First-principles data

We ran PBEsol on Sc2AlInO6 in R3, #146 (remark: doubtful: it includes the strain energy of another functional's geometry) and found that its enthalpy of mixing ΔH_mix from the R32 end members ScInO3 and ScAlO3 is -8.010 meV/atom.